DFT results

We ran r2SCAN on BaV4C4 (Cmmm, no. 65) and found that its enthalpy of formation is -0.35 eV per atom.